PtGaI5Cl2 [P-1] by r2SCAN+D4 → net moment 0.00 μB/atom